Simulation summary

Compound; Symmetry; Case; Theory; Remark; Result
crystalline SiGe (F-43m) containing 6.25 B_Si impurities per hundred Si sites (1.5×10²¹ cm⁻³); -; ordered alloy, neutral dopants in a periodic supercell, undoped r2SCAN lattice parameters, without SOC; DFT (r2SCAN); not checked against measurements; impurity potential seen by holes 0.36 eV from EV at a crystal momentum transfer of 0.80 Å⁻¹ (rms matrix element × V_cell) 3 eV Å³
inward hopping of H atoms at the CoSi(100) surface with Co/Si termination; -; 10.3 H/nm² (8/cell), weakest-bound adatom, surface → subsurface (≤ 2.15 Å deep), most stable site of each, rest on the surface; rev-vdW-DF2; "not checked against measurements; metastable, as a structure with two adatoms bonded lies lower; rough, as the saddle is mainly a motion of other atoms"; "ΔZPE‡ -0.03 eV; prefactor of the rate constant at 300 °C 5.2e+12 s⁻¹"
fourth transition state in the aqueous cleavage of the Si-N bond of Si(OH)3-NH2 (a cluster model of silicon nitride) by water; -; "6 further explicit waters, in pure water, associative path; at this point: Si-N breaks"; B3LYP-D4/C-PCM; -; "silicon–nitrogen separation along the bond to the leaving group 2.565 Å; magnitude of the imaginary vibrational frequency 90 cm^-1"
polar Pca2₁ phase of HfO2 with 6.25 cat.% Ce; -; (001)-oriented film at -3% epitaxial strain, biaxial, one Hf30Ce2O64 special quasirandom structure, uniform switching through the t-phase; DFT (LDA); not checked against measurements; "ferroelectric switching energy barrier 61.2 meV per formula unit; energy difference between the reversed and initial states at fixed dopant positions 3.3 meV per formula unit; spontaneous polarization Ps (half the switched charge along c) 61.4 μC/cm²"
surface obtained from bare a-InGaZnO4 by exchanging 7.7 O per nm² for 2 F apiece; -; reaction O(surface) + F2(g) → 2 F(surface) + 1/2 O2(g), 1.16 nm² supercell; rev-vdW-DF2//r2SCAN+rVV10; "not checked against measurements; a rebuilt layer, which a real surface needn't reach; one patch of a glass that a learned potential made"; integral reaction energy at this coverage, averaged from zero coverage -4.45 eV
gas-phase dissociative ionization e⁻ + GaH2(OEt) → GaH2⁺ + OEt + 2 e⁻; -; -; PBE0-D3(BJ)//ωB97X-D3(BJ); "not checked against measurements; a structure keeps a stray imaginary mode"; 0 K thermochemical threshold energy 10.82 eV
amorphous In-Ga-Zn oxide (In:Ga:Zn = 3:1:1); -; "O atom (bonded to 1 In and 2 Ga; 3.27 Å from the defect) at an O vacancy holding one H (charge -1; as H on metal; the missing O was bonded to 3 In and 1 Ga; nearest metals Ga at 1.4 Å, In at 2.0 Å, In at 2.5 Å, In at 3.6 Å and Ga at 3.9 Å)"; DFT (r2SCAN); "such values missed their lab check; a learned potential made the glass; metals trap two of the electrons, and in HSE06 such forms are almost never as stable as charge +1"; "¹⁷O quadrupole coupling constant (C_Q) 6.11 MHz; quadrupole asymmetry parameter η 0.29"
Al(C2H5)3Cl(a) → Al(C2H5)3(a) + Cl(a) on CoAl(110)-Al/Co; -; -; rev-vdW-DF2; this method missed its lab check; activation barrier relative to the adsorbed reactant 0.08 eV
an isolated pair of neutral Ca and Pd atoms; -; lowest electronic state found, the interaction energy over the bare nuclei's repulsion; scalar-relativistic r2SCAN; not checked against measurements; "screening function φ(0.6 Å) 0.0421; screening function φ(0.7 Å) 0.0284; screening function φ(0.8 Å) 0.0187; screening function φ(0.9 Å) 0.0126; screening function φ(1 Å) 0.00858; screening function φ(1.1 Å) 0.00589"
tetragonal (P42/nmc) phase of ZrO2 doped with Er on 12.5% of cation sites, with 3.12% of the O sites vacant for charge compensation; -; zero stress, one Zr28Er4O62 special quasirandom structure (SQS); HSE06 on r2SCAN+rVV10 geometries; "not checked against measurements; a more distorted form of the stress-free polar phase is lower; 4f levels left out"; "energy of the highest filled state with respect to the polar Pca2_1 phase's, with the anions as the alignment reference -0.03 eV; conduction-band offset relative to the polar Pca21 phase (anion-aligned) 0.59 eV"
gaseous SiF(NH2)2; -; name: diamidofluorosilicon; B2GP-PLYP-D3(BJ)//ωB97X-D3(BJ); not checked against measurements; "vertical IE 7.97 eV; first adiabatic ionization energy 6.30 eV; vertical EA 0.43 eV; adiabatic electron affinity 1.03 eV; vertical photodetachment energy of the anion 2.08 eV"
Si0.5Ge0.5(100)-(2×1), with one H on each dimer atom, then modified (H replaced by F: 3.3 per nm²); -; recoil ejection of SiF from the surface, single 7.502 eV recoil event, entire SiF fragment knocked perpendicularly away from the surface, initially held by 3 Si–Ge bonds with its Si atom 1.52 Å lower than the highest atom, lateral cell area 1.22 nm², 0 K; r2SCAN molecular dynamics; -; maximum displacement magnitude among slab atoms when the SiF has just cleared the surface 1.35 Å
CH3NC(CH3)NC* dissociation into CH3CNCH3* and CN* on Cu(111); -; -; harmonic transition-state theory on r2SCAN+rVV10//rev-vdW-DF2; the same calculation in rev-vdW-DF2 missed its lab check on barriers; "log10 of the forward rate coefficient in s⁻¹ at 200 °C -0.3; log10 of the forward rate coefficient in s⁻¹ at 300 °C 2.1; log10 of the forward rate coefficient in s⁻¹ at 400 °C 3.8; log10 of the backward rate constant in site⁻¹ s⁻¹ at 300 °C and unit coverages 0.6"
isolated neutral N–Cl atom pair; -; head-on approach along the lowest potential curve found, at the stated c.m. energy; scalar-relativistic PBE0; not checked against measurements; "r_min(E = 1 eV) 1.234 Å; r_min(E = 3 eV) 1.183 Å; r_min(E = 10 eV) 1.074 Å; r_min(E = 30 eV) 0.929 Å; r_min(E = 100 eV) 0.735 Å; r_min(E = 300 eV) 0.519 Å"
reaction 1/2 [Cu(iPr-amd)]2(g) + 3 Al(CH3)3(g) → CuAl2(s) + Al(iPr-amd)(CH3)2(g) + 7/4 C2H4(g) + 7/2 CH4(g); -; iPr-amd: N,N'-diisopropylacetamidinate; ωB97M-V with measured sublimation enthalpies and rev-vdW-DF2's formation energy of the solid; this method missed its lab check; reaction enthalpy at 298 K -2.63 eV
product complex of the gas-phase reaction Hf(CH3O)(MeCp)2(CH3) + HOSiH2OSiH2OH → Hf(OSiH2OSiH2OH)(MeCp)2(CH3) + CH3OH; -; "singlet; second reactant: a molecular model of a pair of neighbouring silanols; surface modeled: silica"; r2SCAN-D4//ωB97X-D3(BJ); not checked against measurements; ΔH(298 K) relative to separated reactants -80.5 kJ/mol
W_6 cluster on a 1T-PtSe2 monolayer; -; no reaction with the surface; rev-vdW-DF2; "the same calculation in r2SCAN+rVV10 missed its lab check; a larger cell may hold a lower, longer shape; rests on an intact structure that is metastable against reacting with the surface; the flat form isn't level"; energy of the heaped or upright form less the flat-lying form -3.02 eV
near-interfacial oxygen vacancy in the Al2O3/Al0.25Ga0.75N(0001) system; -; 4.7 Å into amorphous Al2O3 from interface 2 (N face, (000-1), of Al0.25Ga0.75N), site bonded to 3 Al; hybrid DFT (HSE06); "one site in one model; a lower structure may be missing; this method missed its lab check"; "thermodynamic charge transition level ε(+2/+1) referenced to the Al0.25Ga0.75N valence band maximum 2.79 eV; energy from the +2/+1 defect transition level up to the Al0.25Ga0.75N CBM 0.92 eV; E(+2/+1) − EV, with EV of amorphous Al2O3 3.44 eV; E_CBM(a-Al2O3) − ε(+2/+1) 1.99 eV"
LaScO3 perovskite; -; (110) film, biaxial ε∥ = -2%, SG Pnma, pc axes a ≤ b, monodomain, 0 K, const. strain; DFT (LDA); not checked against measurements; "smallest principal static dielectric constant εs,min 26.2; median eigenvalue of the static permittivity tensor εs 27.1; largest eigenvalue of the static dielectric tensor 28.7"
isolated neutral S–Ta atom pair; -; zero of energy at infinitely separated atoms, lowest electronic state obtained; scalar-relativistic ωB97M-V; "not checked against measurements; lacks spin-orbit coupling, which matters here"; "energy relative to the separated atoms at R = 0.9 Å 198.3 eV; energy relative to the separated atoms at R = 1 Å 124.6 eV; energy relative to the separated atoms at R = 1.1 Å 79.05 eV; energy relative to the separated atoms at R = 1.2 Å 50.19 eV; energy relative to the separated atoms at R = 1.3 Å 31.37 eV; energy relative to the separated atoms at R = 1.4 Å 17.96 eV"
one phosphorus atom incorporated on the nickel sublattice of NiAl at 4.2 Å below the Al/Ni-terminated (110) face; -; -; rev-vdW-DF2; this method missed its lab check on pure metals; substitution energy of P for Ni (P referenced to gas-phase PH3 minus 3/2 H2, Ni to ferromagnetic bulk Ni) 1.89 eV
gaseous GaMe2(nBu)⁻; -; doublet, anion of: butyldimethylgallium; ωB97X-D3(BJ); the ion is at best metastable; ZPVE 5.204 eV
amorphous 1:3:6 indium-gallium-zinc oxide; -; "Zn atom (bonded to 4 O; 3.49 Å from the defect) at interstitial H (charge -1; as H on metal; nearest metals Ga at 1.6 Å, Zn at 1.9 Å, Ga at 2.5 Å, Zn at 3.2 Å and Zn at 3.5 Å)"; DFT (r2SCAN); "such values missed their lab check; a learned potential made the glass; usually not the lowest form at this charge"; "⁶⁷Zn C_Q 24.0 MHz; quadrupole asymmetry parameter η 0.30"
gas-phase ion-pair formation e⁻ + Fe(CO)3(CNMe) → Fe(CO)2(CNMe)⁻ + CO⁺ + e⁻; -; CNMe: methyl isocyanide; ωB97M-V//ωB97X-D3(BJ); "not checked against measurements; the double hybrid and the other functionals disagree; a ground state's spin is unsure; spin-contaminated"; 0 K thermochemical threshold energy 14.51 eV
gas-phase electron collision with CF3CH=CF2 that yields a singly charged atomic hydrogen cation, neutral CF3CCF2 and 2 free electrons; -; parent molecule: 1,1,3,3,3-pentafluoropropene; r2SCAN-D4//ωB97X-D3(BJ); -; 0 K thermochemical threshold energy 18.43 eV
Ni; -; Cd substitutional (Cd_Ni); DFT-PBEsol; -; "site-projected magnetic moment at the solute, μ_solute 0.0 μ_B; total magnetization change on defect formation -1.9 μ_B"
O at the Σ7 [0001] symmetric tilt grain boundary with (21-30) boundary plane in hcp Ru; -; interstitial occupancy, solute areal density of 1.64×10¹⁴ cm⁻²; LAK + Landauer transport; "the same calculation in r2SCAN missed its lab check on pure metals' clean boundaries; may not be converged"; "solute-induced increase in specific grain boundary resistance 0.127 fΩ m²; specific resistance 0.707 fΩ m²; R̄ 51.0 %; ballistic Landauer conductance per unit area 0.7210 ×10¹⁵ S/m²"
P substituting for Si at the coincidence interface of Si-terminated CoSi2(111) with two sheets of graphene; -; substituting on the most open Si site, one solute atom per 1.10 nm², matched at 3:7 surface cells, rotated by 10.9°, graphene strained by 0.1% and 0.1%; r2SCAN+rVV10; "not checked against measurements; an idealized interface, with no sites tried inside the graphene"; ΔE_seg from a substitutional site in bulk CoSi2 (negative = attractive) -0.82 eV
amorphous 2:2:1 indium-gallium-zinc oxide; -; "In atom (bonded to 6 O; 3.86 Å from the defect) at interstitial H (charge +1; as a hydroxyl; nearest metals Ga at 2.4 Å, Ga at 2.4 Å, In at 2.9 Å, In at 3.1 Å and Ga at 3.1 Å)"; HSE06 on r2SCAN geometries; "such values missed their lab check, which had only other elements; a learned potential made the glass"; C_Q (e²qQ/h) of ¹¹⁵In 133 MHz
NbN; #225; fully relaxed (001)[110] shear deformation; DFT (r2SCAN); "not checked against measurements; in r2SCAN the structure is unstable, or nearly so, even before it's strained; another distortion may set in much earlier; earlier instabilities weren't tested"; engineering shear strain γm corresponding to the stress maximum 43.7 %
wurtzite AlN co-doped with Mg (8.33% of cation sites) and Hf (8.33% of cation sites); -; (0001)-oriented film at -1% biaxial strain, single Al40Mg4Hf4N48 special quasirandom structure, monodomain; DFT (r2SCAN); not checked against measurements; "stiffness matrix element C11 372 GPa; stiffness matrix element C12 151 GPa; stiffness matrix element C13 116 GPa; stiffness matrix element C33 332 GPa; stiffness matrix element C44 105 GPa"
Cl substituting for Co at the coincidence interface of Si-terminated CoSi2(111) with Ti(0001); -; 1 solute per 0.86 nm², 7:12 surface unit cell match, twist angle 10.9°, Ti strain -2.2% and -2.2%; DFT-PBEsol; "not checked against measurements; an idealized interface, with no sites tried inside the Ti; the partner has distorted; a lower, rearranged form isn't counted; the interface was relaxed in a higher electronic state"; solute binding energy at the most stable site relative to a substitutional site in bulk CoSi2, negative if bound -0.79 eV